Task: estimate the DFT (PBEsol) result for the (010) surface of RuAl2N3 (Pmmn) (8.3 Å film).
Answer: electron work function 3.96 eV

Q: What does DFT (r2SCAN) give for the niobium(II) oxide (110) surface (Pm-3m, No. 221) (10.9 Å film)?
A: The electron work function is 3.15 eV.

Task: estimate the rev-vdW-DF2 result for the Ga2AlNAs2 (100) surface (I-4m2, No. 119) (5.7 Å film).
Answer: electron work function 4.84 eV

Task: estimate the DFT (LDA) result for a 2D slab of SnGeH (with Cl for the outermost H).
Answer: electron work function 6.10 eV

Task: estimate the DFT (PBEsol) result for the C49 zirconium disilicide (001) surface (5.5 Å film).
Answer: electron work function 4.34 eV
Measurements on ZrSi2 (Cmcm) find a work function of 3.95 eV.

Task: estimate the r2SCAN+D3(BJ) result for an As atom occupying a S lattice site (site 1 of 5) in a sheet of Hf2Zr3S10 (5% As).
Answer: electron work function 6.32 eV

Task: estimate the PBE+D4 result for the (11-20) surface of EuGe2-type CaSi2 (P-3m1) (11.6 Å film).
Answer: electron work function 4.13 eV

Task: estimate the PBE+D3(BJ) result for a 2D slab of hafnium(IV) telluride (P-3m1, No. 164) (3 layers).
Answer: electron work function 4.75 eV

Q: What does DFT (r2SCAN) give for a 2D slab of titanium(IV) selenide?
A: The electron work function is 5.41 eV.

Q: What does DFT (PBE) give for the (001) surface of η-AuSn4 (Ccce) (13.3 Å film)?
A: The electron work function is 4.24 eV.

Q: What does DFT (r2SCAN) give for the YCu (110) surface (Pm-3m, No. 221) (9.7 Å film)?
A: The electron work function is 3.23 eV.

Task: estimate the optB88-vdW result for the MoRuN2 (11-20) surface (P63/mmc, No. 194) (7.1 Å film).
Answer: electron work function 4.97 eV

Q: What does DFT (LDA) give for the (11-20) surface of CoCu (P-6m2) (4.9 Å film)?
A: The electron work function is 4.55 eV.

Q: What does DFT (PBEsol) give for the osmium(IV) sulfide (100) surface (Pnnm, No. 58) (9.0 Å film)?
A: The electron work function is 4.99 eV.

Task: estimate the DFT (LDA) result for the InAlAs2 (10-10) surface (P-3m1, No. 164) (6.7 Å film).
Answer: electron work function 5.12 eV

Task: estimate the DFT (PBE) result for the (001) surface of BaAgO2 (Cmcm) (6.6 Å film).
Answer: electron work function 3.58 eV